DFT results

the (42-61) twin boundary in WC-type MoP by PBEsol (remark: not checked against measurements) -> work of separation, W_sep 3.57 J m-2